Simulation summary

Crystal; Symmetry; Case; Theory; Remark; Isotropic ¹⁷⁷Hf hyperfine coupling a [MHz]; Axial ¹⁷⁷Hf hyperfine coupling b (A∥ = a + 2b) [MHz]
HfO2; Pca21; W on Hf's site, charge 0, spin 1, about C1 symmetry, nucleus: Hf with 7 O at 2.04 to 2.25 Å, 3.51 Å from the atom with the most spin; r²SCAN on HSE06 geometries; "hardly checked against measurements for such a metal; the electron may be partly the host's own; the isotropic part lacks core polarization"; 5.47; 0.32